Computed values

| compound | symmetry | case | experiment | theory | remark | electron affinity [eV] |
|---|---|---|---|---|---|---|
| Sb8Se6Te5S | - | sheet | - | PBE | doubtful | 3.97 |
| beta-silicon carbide(110) slab | - | 4.6 Å film with H-terminated surfaces | - | PBEsol | - | 2.68 |
| ordered Ga0.4Al0.6Sb(11-20) slab | No. 8 | 8.7 Å thin film | - | LDA | - | 4.18 |
| AlTaO4 | C2/m | (100) surface, 11.6 Å film | - | LDA | - | 4.31 |
| rutile titania(110) slab | No. 136 | 13.0 Å thin film | TiO2 (rutile, P42/mnm): electron affinity 3.9 eV (approximate) | PBEsol | - | 5.32 |
| AlBN2 | P3m1 | (11-20) surface, 8.6 Å film | - | r2SCAN | - | 2.20 |
| Al2BP3(100) slab | No. 119 | 3.6 Å thin film | - | PBE+D3 | - | 4.07 |
| ordered PbTe0.5S0.5(110) slab | No. 123 | 6.3 Å thin film | - | HSE03 | - | 3.37 |
| GeSb2Te4 | R3m | sheet, 1 layer | - | rev-vdW-DF2 | doubtful | 4.38 |
| double perovskite LiBa2ReO6(110) slab | - | 11.4 Å thin film | - | HSE06@PBE | - | 3.37 |
| ordered In0.25Ga0.75S | - | freestanding sheet | - | LDA | doubtful | 4.36 |
| Sn3SeS5 | - | freestanding sheet | - | HSE06@PBE | doubtful | 4.85 |